DFT results

Formula  Symmetry  Case  Theory  Remark  Result
SrAg2SiSe2S2  C2  -  HSE06+SOC  -  undoped Seebeck coefficient (900 K) -158 μV/K
CaMgNi4  F-43m  -  r²SCAN  -  highest phonon frequency 284 cm-1; mean phonon frequency 188 cm-1; Debye temperature of the mean phonon frequency 360 K; widest phonon gap 0 cm-1; zero point energy 34.9 meV/atom; isochoric specific heat at 298 K 0.465 J/(g K)
Ba5Au2O8  I4/mmm  holes  HSE06+SOC  -  Seebeck coefficient at 600 K (doping 1e+18 per cm³) 724 μV/K; Seebeck coefficient at 600 K (doping 1e+19 per cm³) 526 μV/K; Seebeck coefficient at 600 K (doping 1e+20 per cm³) 330 μV/K; Seebeck coefficient at 600 K (doping 1e+21 per cm³) 152 μV/K
BeCdSn2P4  I-4  -  r²SCAN  signs depend on the cell's orientation  second-harmonic coefficient (d14) -57.3 pm/V; second-harmonic coefficient (d31) -22.3 pm/V
Zr4N3  C2/m  -  r²SCAN  -  rms displacement along one axis at 298 K (Zr) 0.056 Å; rms displacement along one axis at 298 K (N) 0.065 Å
hexagonal WC  P-6m2  electrons  r2SCAN+SOC  The undoped crystal's own electrons and holes change the coefficient by 10 μV/K or more up to 10²¹ per cm³ at 300 K, up to 10²¹ at 600 K and up to 10²¹ at 900 K, and the second set's often at heavier doping and lower temperature too. Those values, of which some even have their sign reversed, hang on the overlap, and on giving electrons and holes the same relaxation time. r2SCAN can close a real gap. HSE06 gives these bands no gap  Seebeck coefficient at 900 K (doping 1e+18 per cm³) 30 μV/K; Seebeck coefficient at 900 K (doping 1e+19 per cm³) 30 μV/K; Seebeck coefficient at 900 K (doping 1e+20 per cm³) 29 μV/K; Seebeck coefficient at 900 K (doping 1e+21 per cm³) 20 μV/K
MgCrO4·5H2O  P-1  -  r2SCAN and r2SCAN+rVV10  -  static dielectric constant 5.8
HfRuIrAl  F-43m  -  r²SCAN  -  mean phonon frequency 194 cm-1; Debye temperature of the mean phonon frequency 371 K; widest phonon gap 62 cm-1; zero point energy 36.0 meV/atom; isochoric specific heat at 298 K 0.185 J/(g K)
Na3Sr3GaP4  P63mc  T = 600 K  r2SCAN+rVV10  -  lattice thermal conductivity (a) 0.84 W/(m K); lattice thermal conductivity (b) 0.84 W/(m K); lattice thermal conductivity (c) 0.94 W/(m K)
Mn2InTaO6  R3  -  r2SCAN+U  -  rms displacement at 298 K (Mn, c) 0.092 Å; rms displacement at 298 K (Mn, perpendicular to c) 0.078 Å; rms displacement at 298 K (In, c) 0.068 Å; rms displacement at 298 K (In, perpendicular to c) 0.063 Å; rms displacement at 298 K (Ta, c) 0.061 Å; rms displacement at 298 K (Ta, perpendicular to c) 0.059 Å
ordered InAs0.25P0.75  Amm2  -  r2SCAN and r2SCAN+rVV10  -  static dielectric constant 13.2
AlV3O9  C2/c  -  r²SCAN  without LO-TO splitting  highest zone-center phonon frequency 1053 cm⁻¹
MgSnAsP  Cc  -  r2SCAN+rVV10  -  calculated least direct gap with spin-orbit coupling 1.34 eV
ThNBr  P4/nmm  electrons  HSE06+SOC  -  Seebeck coefficient at 900 K (doping 1e+18 per cm³) -573 μV/K; Seebeck coefficient at 900 K (doping 1e+19 per cm³) -376 μV/K; Seebeck coefficient at 900 K (doping 1e+20 per cm³) -188 μV/K; Seebeck coefficient at 900 K (doping 1e+21 per cm³) -49 μV/K
Ge2P2S6  Pc  -  r2SCAN+rVV10 and r2SCAN  -  elastic constant (C44) 16.0 GPa; elastic constant (C55) 14.9 GPa; elastic constant (C66) 10.9 GPa; elastic constant (C15) -3.2 GPa; elastic constant (C25) -1.3 GPa; elastic constant (C35) -10.6 GPa
K2CaZrSe4  P2/m  -  r2SCAN+rVV10  -  highest phonon frequency 263 cm-1; highest longitudinal phonon frequency at gamma 263 cm-1; mean phonon frequency 138 cm-1; Debye temperature of the mean phonon frequency 266 K; widest phonon gap 0 cm-1; zero point energy 25.7 meV/atom
Ba3Y(BO3)3  R-3  -  r²SCAN  -  rms displacement at 298 K (O, c) 0.095 Å; rms displacement at 298 K (O, perpendicular to c) 0.105 Å
SiS2-type BeCl2  -  electrons  HSE06+SOC  -  Seebeck coefficient at 900 K (doping 1e+18 per cm³) -620 μV/K; Seebeck coefficient at 900 K (doping 1e+19 per cm³) -424 μV/K; Seebeck coefficient at 900 K (doping 1e+20 per cm³) -241 μV/K; Seebeck coefficient at 900 K (doping 1e+21 per cm³) -104 μV/K
Mg2ZnN2  I4/mmm  -  HSE06+SOC  -  undoped Seebeck coefficient (900 K) -238 μV/K
MnIn4SnS8  R3m  T = 600 K  r²SCAN  -  median free path (heat carriers) 24 nm; median speed (heat carriers) 2.2 km/s; median lifetime (heat carriers) 9.8 ps
La2BiO5  P21/c  holes  r2SCAN+SOC  The undoped crystal's own electrons and holes change the coefficient by 10 μV/K or more up to 10²⁰ per cm³ at 300 K, up to 10²⁰ at 600 K and up to 10²¹ at 900 K, and the second set's often at heavier doping and lower temperature too. Those values, of which some even have their sign reversed, hang on the gap, and on giving electrons and holes the same relaxation time. r2SCAN usually makes a gap too narrow. HSE06 gives these bands a gap of 0.11 eV  Seebeck coefficient at 600 K (doping 1e+18 per cm³) -4 μV/K; Seebeck coefficient at 600 K (doping 1e+19 per cm³) 0 μV/K; Seebeck coefficient at 600 K (doping 1e+20 per cm³) 38 μV/K; Seebeck coefficient at 600 K (doping 1e+21 per cm³) 62 μV/K
Cd4Se3S  Pmn21  -  r2SCAN+rVV10 and r2SCAN  -  strongest infrared line 167 cm-1; strongest infrared line's intensity 340 km/mol; total infrared intensity 1530 km/mol; highest polar longitudinal frequency 285 cm-1
Bi2Sb2S3  R-3m  -  HSE06+SOC  -  undoped conductivity over relaxation time (a, 300 K) 0.083 ×10¹⁸ per Ω m s; undoped conductivity over relaxation time (a, 600 K) 1.6 ×10¹⁸ per Ω m s; undoped conductivity over relaxation time (a, 900 K) 5.5 ×10¹⁸ per Ω m s; undoped conductivity over relaxation time (c, 300 K) 0.053 ×10¹⁸ per Ω m s; undoped conductivity over relaxation time (c, 600 K) 0.96 ×10¹⁸ per Ω m s; undoped conductivity over relaxation time (c, 900 K) 3.1 ×10¹⁸ per Ω m s
Bi2O2(SO3)  P1  electrons  HSE06+SOC  -  Seebeck coefficient at 600 K (doping 1e+18 per cm³) -567 μV/K; Seebeck coefficient at 600 K (doping 1e+19 per cm³) -370 μV/K; Seebeck coefficient at 600 K (doping 1e+20 per cm³) -188 μV/K; Seebeck coefficient at 600 K (doping 1e+21 per cm³) -69 μV/K
Tl3V5O14  P31m  -  r²SCAN  -  calculated band gap 2.09 eV
AgCu2AsS4  I-42m  -  r²SCAN  -  elastic constant (C11) 98.0 GPa; elastic constant (C12) 66.7 GPa; elastic constant (C13) 63.4 GPa; elastic constant (C33) 89.2 GPa; elastic constant (C44) 31.1 GPa; elastic constant (C66) 41.1 GPa
Mn2VSe6  C2/m  T = 300 K  r2SCAN+rVV10  -  frequency below which heat is carried (50%) 42 cm-1; frequency below which heat is carried (90%) 92 cm-1
Ho2Si2O7  Pnma  -  r²SCAN  without LO-TO splitting  highest zone-center phonon frequency 1053 cm⁻¹
ZnVSiO5  P-1  -  r2SCAN+U  without LO-TO splitting  highest zone-center phonon frequency 1000 cm⁻¹
CaGaGe  P63/mmc  -  r²SCAN  -  resistivity at 300 K 110.0 μΩ cm
Sr3Pd2P4  C2/m  -  r²SCAN  -  superconducting gap 0.60 meV; gap spread 140 %; London penetration depth 79 nm; coherence length 100 nm; Sommerfeld coefficient with phonon enhancement 13 mJ/(K² mol of formula units); states of both spins at Fermi level 0.36 per eV per atom
NaBaZrF7  Pnma  T = 300 K  r²SCAN  -  cubic forces at classical thermal displacements percent of harmonic 18; four phonon percent of heat carrying phonons scattering 11; tunnelling percent of conductivity 31